Task: estimate the SCAN+rVV10 result for Al$_6$N$_2$P$_3$As [P3m1].
Answer: formation enthalpy -0.7 eV atom⁻¹

Q: What does DFT-HSE06 give for Fe3As [Pm-3m]?
A: The theoretical energy gap is 0.0 eV.